ZnGaAlSe4 in I-4 by r²SCAN shifted to the HSE06 gap -> long-wavelength refractive index 2.48, optical dielectric constant 6.13, n(589 nm) 2.63, optical birefringence (λ → ∞) 0.013, Δn(589 nm) 0.020, direct absorption onset at α = 1 μm⁻¹ 2.79 eV